Simulation summary

A Ga atom (bonded to 5 O; 3.60 Å from the defect) at an O vacancy (charge +2; the missing O was bonded to 1 In and 3 Ga; nearest metals Ga at 2.1 Å, Ga at 2.2 Å, Ga at 2.3 Å, In at 2.5 Å and Ga at 3.1 Å) in amorphous In-Ga-Zn-O (In:Ga:Zn = 1:4:1) was studied in DFT-r2SCAN (remark: such values missed their lab check; a learned potential made the glass; includes a lasting rearrangement of the glass), where its nuclear quadrupole coupling constant C_Q of ⁷¹Ga equals 18.9 MHz and its EFG tensor asymmetry equals 0.09. A Ga atom (bonded to 5 O at 1.87 to 2.07 Å) in amorphous In-Ga-Zn-O (In:Ga:Zn = 3:2:1) (defect-free quenched configuration #3) was studied in r2SCAN with semicore states (remark: such values missed their lab check; a learned potential made the glass), where its nuclear quadrupole coupling constant C_Q of ⁷¹Ga equals 21.1 MHz. A Ga atom (bonded to 4 O; 3.14 Å from the defect) at interstitial H (charge -1; as a hydroxyl; nearest metals Ga at 2.5 Å, Ga at 2.6 Å, In at 2.8 Å, In at 3.0 Å and In at 3.1 Å) in amorphous In-Ga mixed oxide with a molar In-to-Ga ratio of 1:2 was studied in DFT-r2SCAN (remark: such values missed their lab check; a learned potential made the glass; metals trap two of the electrons, and in HSE06 such forms are almost never as stable as charge +1; includes a lasting rearrangement of the glass), where its nuclear quadrupole coupling constant C_Q of ⁷¹Ga equals 13.6 MHz and its EFG tensor asymmetry equals 0.43. A Ga atom (neighbours O at 1.81, 1.86 and 1.86 Å; H at 1.69 Å; nearest metal Ga at 3.01 Å; 1.69 Å from the defect) at an O vacancy holding one H (charge +1; as H on metal; the missing O was bonded to 3 Ga; nearest metals Ga at 1.8 Å, Ga at 1.9 Å, Ga at 2.8 Å, Ga at 3.5 Å and Ga at 3.7 Å) in amorphous Ga-Zn mixed oxide with a molar Ga-to-Zn ratio of 2:1 was studied in DFT-r2SCAN (remark: such values missed their lab check; a learned potential made the glass; includes a lasting rearrangement of the glass), where its nuclear quadrupole coupling constant C_Q of ⁷¹Ga equals -13.3 MHz and its EFG tensor asymmetry equals 0.23. Within LAK on r2SCAN geometries, a Ga atom (bonded to 5 O at 1.85 to 2.02 Å) in amorphous In-Ga-Zn-O (In:Ga:Zn = 1:3:6) (defect-free quenched configuration #5) (remark: such values missed their lab check; a learned potential made the glass) is found to have a nuclear quadrupole coupling constant C_Q of ⁷¹Ga of -16.7 MHz. A Ga atom (bonded to 4 O; 2.28 Å from the defect) at interstitial H (charge -1; as a hydroxyl; nearest metals Ga at 2.3 Å, Ga at 2.5 Å, In at 2.5 Å, In at 3.2 Å and In at 3.2 Å) in amorphous In-Ga oxide (In:Ga = 1:1) was studied in DFT-r2SCAN (remark: such values missed their lab check; a learned potential made the glass; metals trap two of the electrons, and in HSE06 such forms are almost never as stable as charge +1; includes a lasting rearrangement of the glass), where its nuclear quadrupole coupling constant C_Q of ⁷¹Ga equals 14.5 MHz and its EFG tensor asymmetry equals 0.48. Within r2SCAN with semicore states, a Ga atom (bonded to 5 O at 1.84 to 2.05 Å) in amorphous In-Ga mixed oxide with a molar In-to-Ga ratio of 2:1 (defect-free quenched configuration #8) (remark: such values missed their lab check; a learned potential made the glass) is found to have a nuclear quadrupole coupling constant C_Q of ⁷¹Ga of -12.0 MHz. Within DFT-r2SCAN, a Ga atom (bonded to 4 O; 3.88 Å from the defect) at an O vacancy holding two H (charge +2; as one H on metal and a hydroxyl; the missing O was bonded to 3 Ga; nearest metals Ga at 1.9 Å, Ga at 1.9 Å, Ga at 3.1 Å, Ga at 3.8 Å and Ga at 3.9 Å) in amorphous In-Ga mixed oxide with a molar In-to-Ga ratio of 1:5 (remark: such values missed their lab check; a learned potential made the glass) is found to have a nuclear quadrupole coupling constant C_Q of ⁷¹Ga of 22.8 MHz and an EFG tensor asymmetry of 0.35. Within r2SCAN with semicore states, a Ga atom (bonded to 5 O at 1.87 to 2.18 Å) in amorphous Ga-Zn mixed oxide with a molar Ga-to-Zn ratio of 5:1 (defect-free quenched configuration #4) (remark: such values missed their lab check; a learned potential made the glass) is found to have a nuclear quadrupole coupling constant C_Q of ⁷¹Ga of 24.7 MHz. A Ga atom (bonded to 4 O at 1.81 to 1.90 Å) in amorphous Ga-Zn mixed oxide with a molar Ga-to-Zn ratio of 1:2 (defect-free quenched configuration #6) was studied in r2SCAN with semicore states (remark: such values missed their lab check; a learned potential made the glass), where its nuclear quadrupole coupling constant C_Q of ⁷¹Ga equals 18.5 MHz. A Ga atom (bonded to 5 O; 3.80 Å from the defect) at interstitial H (charge -1; as H on metal; nearest metals In at 1.8 Å, Zn at 2.5 Å, Ga at 2.9 Å, In at 3.1 Å and Ga at 3.1 Å) in a-InGaZnO4 cooled at a rate of 3 × 10¹² K/s was studied in DFT-r2SCAN (remark: such values missed their lab check; a learned potential made the glass; usually not the lowest form at this charge; includes a lasting rearrangement of the glass), where its nuclear quadrupole coupling constant C_Q of ⁷¹Ga equals 10.5 MHz and its EFG tensor asymmetry equals 0.27. Within DFT-r2SCAN, a Ga atom (bonded to 5 O; 3.71 Å from the defect) at interstitial H (charge -1; as H on metal; nearest metals Ga at 1.6 Å, Ga at 1.8 Å, Ga at 2.8 Å, Ga at 2.8 Å and Ga at 3.0 Å) in amorphous Ga2O3 (remark: such values missed their lab check; a learned potential made the glass; usually not the lowest form at this charge; includes a lasting rearrangement of the glass) is found to have a nuclear quadrupole coupling constant C_Q of ⁷¹Ga of -18.2 MHz and an EFG tensor asymmetry of 0.86. A Ga atom (bonded to 4 O at 1.83 to 1.88 Å) in amorphous In-Ga-Zn-O (In:Ga:Zn = 1:3:2) (defect-free quenched configuration #6) was studied in LAK on r2SCAN geometries (remark: such values missed their lab check; a learned potential made the glass), where its nuclear quadrupole coupling constant C_Q of ⁷¹Ga equals -17.8 MHz. Within DFT-r2SCAN, a Ga atom (bonded to 4 O; 3.72 Å from the defect) at an O vacancy holding one H (charge +1; as H on metal; the missing O was bonded to 3 In and 1 Ga; nearest metals In at 2.0 Å, In at 2.1 Å, Ga at 2.1 Å, In at 2.7 Å and Ga at 3.7 Å) in amorphous In-Ga mixed oxide with a molar In-to-Ga ratio of 3:1 (remark: such values missed their lab check; a learned potential made the glass; the sign means little, as η is near 1) is found to have a nuclear quadrupole coupling constant C_Q of ⁷¹Ga of 22.8 MHz and an EFG tensor asymmetry of 0.94. A Ga atom (bonded to 4 O; 3.21 Å from the defect) at an O vacancy (charge 0; the missing O was bonded to 2 In, 1 Ga and 1 Zn; nearest metals Zn at 1.7 Å, Ga at 2.0 Å, In at 2.4 Å, In at 2.6 Å and Ga at 3.2 Å) in amorphous In-Ga-Zn-O (In:Ga:Zn = 4:1:1) was studied in DFT-r2SCAN (remark: such values missed their lab check; a learned potential made the glass), where its nuclear quadrupole coupling constant C_Q of ⁷¹Ga equals 15.5 MHz and its EFG tensor asymmetry equals 0.32. A Ga atom (bonded to 4 O; 2.86 Å from the defect) at interstitial H (charge -1; as a hydroxyl; nearest metals Ga at 2.3 Å, Zn at 2.5 Å, Zn at 2.8 Å, Ga at 2.9 Å and In at 2.9 Å) in amorphous In-Ga-Zn-O (In:Ga:Zn = 2:3:1) was studied in HSE06 on r2SCAN geometries (remark: such values missed their lab check; a learned potential made the glass; it may ionize in a larger cell; metals trap two of the electrons, and in HSE06 such forms are almost never as stable as charge +1), where its nuclear quadrupole coupling constant C_Q of ⁷¹Ga equals -14.4 MHz. A Ga atom (neighbours O at 1.87, 1.88, 1.96 and 1.98 Å; H at 1.79 Å; nearest metal Zn at 3.01 Å; 1.79 Å from the defect) at an O vacancy holding one H (charge +1; as H on metal; the missing O was bonded to 1 In, 1 Ga and 1 Zn; nearest metals Ga at 1.8 Å, Zn at 2.0 Å, In at 2.2 Å, In at 3.3 Å and In at 3.7 Å) in amorphous In-Ga-Zn-O (In:Ga:Zn = 10:1:1) was studied in LAK on r2SCAN geometries (remark: such values missed their lab check; a learned potential made the glass; the structure isn't a minimum in HSE06), where its nuclear quadrupole coupling constant C_Q of ⁷¹Ga equals -14.4 MHz and its EFG tensor asymmetry equals 0.73. A Ga atom (neighbours O at 1.82, 1.93 and 1.94 Å; H at 1.54 Å; nearest metal Zn at 3.09 Å; 1.54 Å from the defect) at an O vacancy holding one H (charge +1; as H on metal; the missing O was bonded to 2 Ga and 1 Zn; nearest metals Ga at 1.8 Å, Ga at 2.7 Å, Zn at 3.0 Å, Zn at 3.5 Å and Ga at 3.6 Å) in amorphous Ga-Zn mixed oxide with a molar Ga-to-Zn ratio of 1:1 was studied in DFT-r2SCAN (remark: such values missed their lab check; a learned potential made the glass), where its nuclear quadrupole coupling constant C_Q of ⁷¹Ga equals -30.6 MHz and its EFG tensor asymmetry equals 0.30. A Ga atom (neighbours O at 1.80, 1.85, 1.89 and 1.93 Å; nearest metal In at 2.92 Å; 1.67 Å from the defect) at an O vacancy (charge +2; the missing O was bonded to 1 In and 2 Ga; nearest metals Ga at 1.7 Å, Ga at 2.2 Å, In at 2.3 Å, Zn at 3.1 Å and In at 3.3 Å) in amorphous In-Ga-Zn-O (In:Ga:Zn = 2:1:1) was studied in HSE06 on r2SCAN geometries (remark: such values missed their lab check; a learned potential made the glass; includes a lasting rearrangement of the glass; the sign means little, as η is near 1), where its nuclear quadrupole coupling constant C_Q of ⁷¹Ga equals -21.4 MHz and its EFG tensor asymmetry equals 0.95. Within HSE06 on r2SCAN geometries, a Ga atom (bonded to 4 O; 2.91 Å from the defect) at an O vacancy (charge +2; the missing O was bonded to 2 Ga and 1 Zn; nearest metals Zn at 2.6 Å, Ga at 2.9 Å, Ga at 3.0 Å, Zn at 3.1 Å and Zn at 3.2 Å) in amorphous In-Ga-Zn-O (In:Ga:Zn = 1:1:2) (remark: such values missed their lab check; a learned potential made the glass; includes a lasting rearrangement of the glass) is found to have a nuclear quadrupole coupling constant C_Q of ⁷¹Ga of 36.4 MHz. A Ga atom (bonded to 4 O at 1.82 to 1.88 Å) (the lower in coupling of 2 such) in amorphous In-Ga-Zn oxide (In:Ga:Zn = 1:2:1) (defect-free, quenched sample 8) was studied in LAK on r2SCAN geometries (remark: such values missed their lab check; a learned potential made the glass), where its nuclear quadrupole coupling constant C_Q of ⁷¹Ga equals 13.3 MHz. Within HSE06 on r2SCAN geometries, a Ga atom (bonded to 4 O; 3.54 Å from the defect) at an O vacancy (charge +2; the missing O was bonded to 3 In; nearest metals In at 2.2 Å, In at 2.5 Å, In at 3.1 Å, Ga at 3.5 Å and In at 3.5 Å) in amorphous In-Ga-Zn-O (In:Ga:Zn = 3:1:1) (remark: such values missed their lab check; a learned potential made the glass) is found to have a nuclear quadrupole coupling constant C_Q of ⁷¹Ga of -24.0 MHz.